Pd6GeSi2 [P-6], +3% biaxial strain in the (0001) plane | PBE | strain perpendicular to the (0001) plane: -5.066 %
alpha-quartz germanium dioxide, +2% isotropic strain within the (0001) plane | PBEsol | strain perpendicular to the (0001) plane: -0.914 %
ilmenite-type lithium niobate, -1.5% isotropic strain within the (0001) plane | PBEsol | strain perpendicular to the (0001) plane: 0.555 %
Na3TaNb2O9 [P-3m1], +1% biaxial strain in the (0001) plane | PBE | strain perpendicular to the (0001) plane: -0.918 %
zinc germanium nitride [R3m, rhombohedral], +1.6% isotropic strain within the (0001) plane | PBEsol | strain perpendicular to the (0001) plane: -0.821 %
CaSrNF [R3m], +1% biaxial strain in the (0001) plane | PBEsol | strain perpendicular to the (0001) plane: -0.692 %
Sc3Al2N5 [R-3m], -4.5% biaxial strain in the (0001) plane | PBE | strain perpendicular to the (0001) plane: 1.602 %
tungsten disulfide [P6$_{3}$/mmc, hexagonal], -1.5% isotropic strain within the (0001) plane | PBE+D3(BJ) | strain perpendicular to the (0001) plane: 0.488 %